Computed values

Q: What does DFT-LDA give for Ni4BP7 (R3)?
A: The magnetic moment is 0.00 μB per atom.

Q: What does r²SCAN+U+rVV10 give for La2CuO2(O2)2 (P-1)?
A: The B0 is 142 GPa.

Task: estimate the G0W0@r²SCAN (with r²SCAN's spin-orbit coupling added) result for In3AsSe3 (Pmn2_1).
Answer: calculated Eg^dir (G0W0+SOC) 1.22 eV and calculated Eg,dir − Eg (G0W0+SOC) 0.02 eV

Q: What does r²SCAN+U give for Mg4NiMn2FeO8 (I4/mmm)?
A: The formation enthalpy is -2.32 eV/atom.